* Rb2KAlF6 in Fm-3m: HSE calculated bandgap 8.88 eV
* AgCuAl2 in Pmm2, +1.5% uniaxial strain along [001]: MACE-MPA-0 (machine-learned potential) strain energy per atom 0.871 meV/atom, uniaxial stress (+ tensile, − compressive) 1.182 GPa